{"compound": "random hcp Ru0.833Pt0.167 alloy", "method": "DFT (r2SCAN)", "average Bader charge of Pt [e]": -0.47, "average Bader charge of Ru [e]": 0.09}